Simulation summary

According to r²SCAN+rVV10, hexagonal MoSe₂(0001) with a rhombohedral Cs₂O(0001) overlayer has a work of separation W_sep of 0.394 J m-2, a minimum interfacial distance of 3.58 Å and a dipole-induced potential shift at the interface of -2.67 eV.